Simulation summary

crystal, system, method, remark, total energy referenced to the bulk P42/mnm rutile phase and isolated HCl molecules (T = 0 K) [meV per cation]
"free-standing TiO2(101) thin film (rutile, P42/mnm, 6 cation layers)", "2×1 in-plane cell, uptake of 2 HCl per face per 50 Å²", LDA on r²SCAN+rVV10 geometries, not checked against measurements; these methods wrongly put other TiO2 phases below rutile, 43.5